Simulation summary

With rev-vdW-DF2, we obtain for the reaction Hf(N(CH3)2)3Cp(g) + 1/2 Si2Cl6(g) → HfSi(s) + 4 C2H4(g) + 3 HCN(g) + 1/2 H2(g) + 3 HCl(g) (remark: this method missed its lab check, putting depositions too far uphill) an electronic reaction energy of 10.50 eV, a reaction free energy with each gas at 1 bar (200 °C) of 3.12 eV, a reaction free energy with each gas at 1 bar (300 °C) of 1.78 eV and a reaction free energy with each gas at 1 bar (400 °C) of 0.44 eV.

Calculations on the reaction Ru(hfac)2(CO)2(g) + 3/2 CH3OH(g) → Ru(s) + 4 CF3CHO(g) + C2H4(g) + 7/2 CO(g) (hfac: hexafluoroacetylacetonate) with RPBE//rev-vdW-DF2 (remark: this method missed its lab check, putting depositions too far uphill) yield an electronic reaction energy of 4.55 eV, a reaction free energy with each gas at 1 bar (200 °C) of -1.13 eV, a reaction free energy with each gas at 1 bar (300 °C) of -2.19 eV and a reaction free energy with each gas at 1 bar (400 °C) of -3.24 eV.

Calculations on the reaction Ni(iPr-dad)2(g) + 15/2 AlI3(g) → NiAl(s) + 13/2 AlI(g) + 6 C2H2(g) + 4 HCN(g) + 16 HI(g) (iPr-dad: 1,4-diisopropyl-1,4-diazabutadiene) with optB88-vdW//rev-vdW-DF2 (remark: this method missed its lab check, putting depositions too far uphill) yield an electronic reaction energy of 46.47 eV, a reaction free energy with each gas at 1 bar (200 °C) of 25.99 eV, a reaction free energy with each gas at 1 bar (300 °C) of 22.39 eV and a reaction free energy with each gas at 1 bar (400 °C) of 18.78 eV.

Calculations on WOCl₄(g) + 2 Al(CH₃)₃(g) = W(s) + 2 Al(CH₃)Cl₂(g) + CO(g) + 3 CH₄(g) with optB88-vdW//rev-vdW-DF2 (remark: this method missed its lab check, putting depositions too far uphill) yield an electronic reaction energy of -2.86 eV, a reaction free energy with each gas at 1 bar (200 °C) of -4.55 eV, a reaction free energy with each gas at 1 bar (300 °C) of -4.88 eV and a reaction free energy with each gas at 1 bar (400 °C) of -5.21 eV.

With rev-vdW-DF2, we obtain for the reaction Ni(tmeda)Cl2(g) + 8/3 SiH3CH3(g) → NiSi2(s) + tmeda(g) + 2/3 SiHCl3(g) + 4/3 C2H4(g) + 5 H2(g) (tmeda: tetramethylethylenediamine) (remark: this method missed its lab check, putting depositions too far uphill) an electronic reaction energy of 0.09 eV, a reaction free energy with each gas at 1 bar (200 °C) of -2.85 eV, a reaction free energy with each gas at 1 bar (300 °C) of -3.36 eV and a reaction free energy with each gas at 1 bar (400 °C) of -3.87 eV.

With RPBE//rev-vdW-DF2, we obtain for the reaction MoCp2Cl2(g) + 5/4 HCOOH(g) → Mo(s) + 7/4 CpH(g) + 5/2 CO(g) + 2 HCl(g) (remark: this method missed its lab check, putting depositions too far uphill) an electronic reaction energy of 2.94 eV, a reaction free energy with each gas at 1 bar (200 °C) of -0.52 eV, a reaction free energy with each gas at 1 bar (300 °C) of -1.15 eV and a reaction free energy with each gas at 1 bar (400 °C) of -1.77 eV.

With rev-vdW-DF2, we obtain for the reaction Pt(acac)2(g) + 6 HCOOH(g) → Pt(s) + 16 CO(g) + 13 H2(g) (acac: acetylacetonate) (remark: this method missed its lab check, putting depositions too far uphill) an electronic reaction energy of 19.97 eV, a reaction free energy with each gas at 1 bar (200 °C) of 1.76 eV, a reaction free energy with each gas at 1 bar (300 °C) of -1.30 eV and a reaction free energy with each gas at 1 bar (400 °C) of -4.38 eV.

Calculations on the reaction 28/5 CuAl(s) + [CuCl]4(g) → 16/15 Cu9Al4(s) + 4/3 AlCl3(s) with RPBE//rev-vdW-DF2 (remark: this method missed its lab check, putting depositions too far uphill) yield an electronic reaction energy of -4.22 eV, a reaction free energy with each gas at 1 bar (200 °C) of -2.94 eV, a reaction free energy with each gas at 1 bar (300 °C) of -2.69 eV and a reaction free energy with each gas at 1 bar (400 °C) of -2.45 eV.

Calculations on the reaction 9 Cu(dmap)2(g) + 18 [Al(CH3)2Cl]2(g) → Cu9Al4(s) + 18 Al(dmap)Cl2(g) + 14 Al(CH3)3(g) + 30 CH3(g) (dmap: 1-dimethylamino-2-propoxide) with optB88-vdW//rev-vdW-DF2 (remark: this method missed its lab check, putting depositions too far uphill) yield an electronic reaction energy of 31.43 eV, a reaction free energy with each gas at 1 bar (200 °C) of 3.32 eV, a reaction free energy with each gas at 1 bar (300 °C) of -1.85 eV and a reaction free energy with each gas at 1 bar (400 °C) of -6.94 eV.

With RPBE//rev-vdW-DF2, we obtain for the reaction ZrI₄(g) + 8 SiH₃Cl(g) → ZrSi₂(s) + 4 SiCl₂(g) + 2 SiI₂(g) + 12 H₂(g) (remark: this method missed its lab check, putting depositions too far uphill) an electronic reaction energy of 8.24 eV, a reaction free energy with each gas at 1 bar (200 °C) of 2.38 eV, a reaction free energy with each gas at 1 bar (300 °C) of 1.30 eV and a reaction free energy with each gas at 1 bar (400 °C) of 0.20 eV.

Calculations on the reaction Co(Me-amd)2(g) → Co(s) + C2H4(g) + C2H2(g) + 4 HCN(g) + 4 H2(g) (Me-amd: N,N'-dimethylacetamidinate) with optB88-vdW//rev-vdW-DF2 (remark: this method missed its lab check, putting depositions too far uphill) yield an electronic reaction energy of 8.77 eV, a reaction free energy with each gas at 1 bar (200 °C) of 1.46 eV, a reaction free energy with each gas at 1 bar (300 °C) of 0.22 eV and a reaction free energy with each gas at 1 bar (400 °C) of -1.04 eV.

With optB88-vdW//rev-vdW-DF2, we obtain for the reaction Ni(CH2CHCH2)Cp(g) → Ni(s) + 11/2 C(s) + 5/2 CH4(g) (remark: this method missed its lab check, putting depositions too far uphill) an electronic reaction energy of -4.50 eV, a reaction free energy with each gas at 1 bar (200 °C) of -5.22 eV, a reaction free energy with each gas at 1 bar (300 °C) of -5.36 eV and a reaction free energy with each gas at 1 bar (400 °C) of -5.49 eV.

Calculations on the reaction Co(Me-amd)2(g) + 2 SiH3CH3(g) → CoSi2(s) + 2 CH3CHNCH3(g) + C2H4(g) + 2 HCN(g) + 5 H2(g) (Me-amd: N,N'-dimethylacetamidinate) with r2SCAN+rVV10//rev-vdW-DF2 (remark: this method missed its lab check, putting depositions too far uphill) yield an electronic reaction energy of 3.62 eV, a reaction free energy with each gas at 1 bar (200 °C) of -1.34 eV, a reaction free energy with each gas at 1 bar (300 °C) of -2.21 eV and a reaction free energy with each gas at 1 bar (400 °C) of -3.09 eV.

Calculations on the reaction MoH2Cp2(g) + 2 SiH4(g) → MoSi2(s) + CpH(g) + 3/2 C2H4(g) + C2H2(g) + 3 H2(g) with r2SCAN+rVV10//rev-vdW-DF2 (remark: this method missed its lab check, putting depositions too far uphill) yield an electronic reaction energy of 0.58 eV, a reaction free energy with each gas at 1 bar (200 °C) of -1.76 eV, a reaction free energy with each gas at 1 bar (300 °C) of -2.25 eV and a reaction free energy with each gas at 1 bar (400 °C) of -2.74 eV.

With RPBE//rev-vdW-DF2, we obtain for the reaction Cu(hfac)(vtms)(g) + 3/2 (CH3)3CNH2(g) → Cu(s) + 1/2 Hhfac(g) + vtms(g) + 3/2 CH3C(CH2)CH3(g) + 3/2 HCN(g) + CO(g) + 3 HF(g) (Hhfac: hexafluoroacetylacetone (enol), hfac: hexafluoroacetylacetonate, vtms: vinyltrimethylsilane, SiC5H12) (remark: this method missed its lab check, putting depositions too far uphill) an electronic reaction energy of 2.27 eV, a reaction free energy with each gas at 1 bar (200 °C) of -2.87 eV, a reaction free energy with each gas at 1 bar (300 °C) of -3.83 eV and a reaction free energy with each gas at 1 bar (400 °C) of -4.79 eV.

Calculations on the reaction Ir(EtCp)(chd)(g) + 9/2 CH3OH(g) → Ir(s) + 13/2 C2H4(g) + 9/2 HCHO(g) (chd: 1,3-cyclohexadiene) with rev-vdW-DF2 (remark: this method missed its lab check, putting depositions too far uphill) yield an electronic reaction energy of 6.35 eV, a reaction free energy with each gas at 1 bar (200 °C) of 1.17 eV, a reaction free energy with each gas at 1 bar (300 °C) of 0.25 eV and a reaction free energy with each gas at 1 bar (400 °C) of -0.65 eV.

With rev-vdW-DF2, we obtain for the reaction ZrCpCl3(g) + 99/16 [Al(CH3)2Cl]2(g) → ZrAl3(s) + 17/4 Al(CH3)2Cp(g) + 41/8 AlCl3(g) + 65/4 H2(g) (remark: this method missed its lab check, putting depositions too far uphill) an electronic reaction energy of 18.32 eV, a reaction free energy with each gas at 1 bar (200 °C) of 5.48 eV, a reaction free energy with each gas at 1 bar (300 °C) of 3.41 eV and a reaction free energy with each gas at 1 bar (400 °C) of 1.34 eV.

With r2SCAN+rVV10//rev-vdW-DF2, we obtain for the reaction 2 Ru(Me-amd)2(CO)2(g) + Si3H8(g) → Ru2Si3(s) + 4 CH3NCCH2(g) + 4 HCN(g) + 4 CO(g) + 10 H2(g) (Me-amd: N,N'-dimethylacetamidinate) (remark: this method missed its lab check, putting depositions too far uphill) an electronic reaction energy of 15.69 eV, a reaction free energy with each gas at 1 bar (200 °C) of 0.92 eV, a reaction free energy with each gas at 1 bar (300 °C) of -1.66 eV and a reaction free energy with each gas at 1 bar (400 °C) of -4.26 eV.

With rev-vdW-DF2, we obtain for the reaction Ni2Al3(s) + Ni(CH2CHCH2)Cp(g) → 3 NiAl(s) + 11/2 C(s) + 5/2 CH4(g) (remark: this method missed its lab check, putting depositions too far uphill) an electronic reaction energy of -5.21 eV, a reaction free energy with each gas at 1 bar (200 °C) of -6.00 eV, a reaction free energy with each gas at 1 bar (300 °C) of -6.15 eV and a reaction free energy with each gas at 1 bar (400 °C) of -6.29 eV.

With r2SCAN+rVV10//rev-vdW-DF2, we obtain for the reaction of 5 Ti(N(CH₃)₂)4 with 4 SiCl₄, both gaseous, to give solid Ti₅Si₄ plus 20 CH₃NCH₂, 2 H₂ and 16 HCl in the gas phase (remark: this method missed its lab check, putting depositions too far uphill) an electronic reaction energy of 41.35 eV, a reaction free energy with each gas at 1 bar (200 °C) of 17.95 eV, a reaction free energy with each gas at 1 bar (300 °C) of 13.76 eV and a reaction free energy with each gas at 1 bar (400 °C) of 9.56 eV.

With optB88-vdW//rev-vdW-DF2, we obtain for the reaction 2 Mo((CH3)3CN)2(N(CH3)2)2(g) + 12 (CH3)3CNH2(g) → Mo2N(s) + 24 CH3CH2CH3(g) + 19/2 N2(g) (remark: this method missed its lab check, putting depositions too far uphill) an electronic reaction energy of -5.04 eV, a reaction free energy with each gas at 1 bar (200 °C) of -20.97 eV, a reaction free energy with each gas at 1 bar (300 °C) of -23.95 eV and a reaction free energy with each gas at 1 bar (400 °C) of -26.88 eV.

With optB88-vdW//rev-vdW-DF2, we obtain for the reaction Ti(N(CH3)2)3Cp(g) + 1/3 Si3H8(g) → TiSi(s) + 3 CH3NCH2(g) + 5/2 C2H4(g) + 1/3 H2(g) (remark: this method missed its lab check, putting depositions too far uphill) an electronic reaction energy of 4.23 eV, a reaction free energy with each gas at 1 bar (200 °C) of 0.66 eV, a reaction free energy with each gas at 1 bar (300 °C) of -0.04 eV and a reaction free energy with each gas at 1 bar (400 °C) of -0.72 eV.

With RPBE//rev-vdW-DF2, we obtain for the reaction Sc(Me-amd)Cp2(g) + 2 SiHCl3(g) → ScSi(s) + SiCl4(g) + 5/2 CpH(g) + 1/4 C2H2(g) + HCN(g) + 5/4 H2(g) + 1/2 N2(g) + 2 HCl(g) (Me-amd: N,N'-dimethylacetamidinate) (remark: this method missed its lab check, putting depositions too far uphill) an electronic reaction energy of 6.22 eV, a reaction free energy with each gas at 1 bar (200 °C) of 2.05 eV, a reaction free energy with each gas at 1 bar (300 °C) of 1.31 eV and a reaction free energy with each gas at 1 bar (400 °C) of 0.56 eV.

Calculations on the reaction Rh(acac)(cod)(g) + BH3(g) → Rh(s) + BH2OC(CH3)(CHC(CH3)(O))(g) + 19/20 CHCCHCHCCH(g) + 23/10 CH4(g) (acac: acetylacetonate, cod: 1,5-cyclooctadiene) with optB88-vdW//rev-vdW-DF2 (remark: this method missed its lab check, putting depositions too far uphill) yield an electronic reaction energy of 0.82 eV, a reaction free energy with each gas at 1 bar (200 °C) of -1.44 eV, a reaction free energy with each gas at 1 bar (300 °C) of -1.88 eV and a reaction free energy with each gas at 1 bar (400 °C) of -2.31 eV.

With rev-vdW-DF2, we obtain for the reaction 5 Ti(CH3)Cl3(g) + 54 SiH2I2(g) → Ti5Si3(s) + 36 SiHI3(g) + 15 SiH3Cl(g) + 11 H2(g) + 5 CH4(g) (remark: this method missed its lab check, putting depositions too far uphill) an electronic reaction energy of -3.98 eV, a reaction free energy with each gas at 1 bar (200 °C) of -5.48 eV, a reaction free energy with each gas at 1 bar (300 °C) of -5.81 eV and a reaction free energy with each gas at 1 bar (400 °C) of -6.22 eV.

Calculations on the reaction NiCp2(g) + CH3CH(CH3)OH(g) → Ni(s) + 2 CpH(g) + CH3C(CH3)O(g) with RPBE//rev-vdW-DF2 (remark: this method missed its lab check, putting depositions too far uphill) yield an electronic reaction energy of -0.36 eV, a reaction free energy with each gas at 1 bar (200 °C) of -1.29 eV, a reaction free energy with each gas at 1 bar (300 °C) of -1.46 eV and a reaction free energy with each gas at 1 bar (400 °C) of -1.62 eV.

Calculations on the reaction 6 [AlH(CH3)2]2(g) + 1/2 [ScCl3]2(g) → Al3Sc(s) + 6 Al(CH3)3(g) + 3 Al(CH3)2Cl(g) + 6 H2(g) with r2SCAN+rVV10//rev-vdW-DF2 (remark: this method missed its lab check, putting depositions too far uphill) yield an electronic reaction energy of 4.35 eV, a reaction free energy with each gas at 1 bar (200 °C) of -1.80 eV, a reaction free energy with each gas at 1 bar (300 °C) of -2.97 eV and a reaction free energy with each gas at 1 bar (400 °C) of -4.15 eV.

Calculations on the reaction 2 Co(acac)3(g) + 9 Al(CH3)3(g) → Co2Al9(s) + 9/2 CH3CHCH2(g) + 15/2 C2H4(g) + 12 CO(g) + 33/2 CH4(g) (acac: acetylacetonate) with optB88-vdW//rev-vdW-DF2 (remark: this method missed its lab check, putting depositions too far uphill) yield an electronic reaction energy of 10.66 eV, a reaction free energy with each gas at 1 bar (200 °C) of -9.08 eV, a reaction free energy with each gas at 1 bar (300 °C) of -12.89 eV and a reaction free energy with each gas at 1 bar (400 °C) of -16.61 eV.

With rev-vdW-DF2, we obtain for the reaction 134/5 CuAl(s) + [Cu(iPr-amd)]2(g) → 16/5 Cu9Al4(s) + 5/2 Al4C3(s) + 4 AlN(s) + 17/2 CH4(g) (iPr-amd: N,N'-diisopropylacetamidinate) (remark: this method missed its lab check, putting depositions too far uphill) an electronic reaction energy of -16.46 eV, a reaction free energy with each gas at 1 bar (200 °C) of -21.68 eV, a reaction free energy with each gas at 1 bar (300 °C) of -22.56 eV and a reaction free energy with each gas at 1 bar (400 °C) of -23.44 eV.

With optB88-vdW//rev-vdW-DF2, we obtain for the reaction Cu(hfac)(cod)(g) + 3 Al(C2H5)3(g) → CuAl2(s) + Al(C2H5)2(hfac)(g) + cod(g) + 7 C2H4(g) + 7/2 H2(g) (cod: 1,5-cyclooctadiene, hfac: hexafluoroacetylacetonate) (remark: this method missed its lab check, putting depositions too far uphill) an electronic reaction energy of 3.86 eV, a reaction free energy with each gas at 1 bar (200 °C) of -2.29 eV, a reaction free energy with each gas at 1 bar (300 °C) of -3.36 eV and a reaction free energy with each gas at 1 bar (400 °C) of -4.43 eV.

With RPBE//rev-vdW-DF2, we obtain for the reaction Ti(C6H6)2(g) + 2 SiHCl3(g) + 4 H2(g) → TiSi2(s) + 4/3 C6H6(g) + 2 C2H4(g) + 6 HCl(g) (remark: this method missed its lab check, putting depositions too far uphill) an electronic reaction energy of 2.45 eV, a reaction free energy with each gas at 1 bar (200 °C) of 0.83 eV, a reaction free energy with each gas at 1 bar (300 °C) of 0.44 eV and a reaction free energy with each gas at 1 bar (400 °C) of 0.06 eV.

With optB88-vdW//rev-vdW-DF2, we obtain for the reaction Ru(acac)2(CO)2(g) + 6 AlH3(N(CH3)3)(g) → RuAl6(s) + 2 CH3CCC(CH3)O(g) + 6 N(CH3)3(g) + 2 CO(g) + 8 H2(g) + 2 H2O(g) (acac: acetylacetonate) (remark: this method missed its lab check, putting depositions too far uphill) an electronic reaction energy of 5.17 eV, a reaction free energy with each gas at 1 bar (200 °C) of -3.96 eV, a reaction free energy with each gas at 1 bar (300 °C) of -5.75 eV and a reaction free energy with each gas at 1 bar (400 °C) of -7.54 eV.